Mo_Si substitutional defect near the interface of amorphous SiO2 on 1L MoS2, d = 4.2 Å from interface 2 into a-SiO2, local coordination 4 × O by HSE06+D3(BJ) (remark: one site in one model; this method missed its lab check) → vertical level above valence band of monolayer MoS2 (charge +1 to 0) 1.64 eV, relaxation energy after the vertical transition (charge +1 to 0) 1.10 eV, vertical level above valence band of monolayer MoS2 (charge 0 to +1) -0.03 eV, relaxation energy after the vertical transition (charge 0 to +1) 0.58 eV, mass-weighted displacement ΔQ between the charge states (+1/0) 3.8 amu^½ Å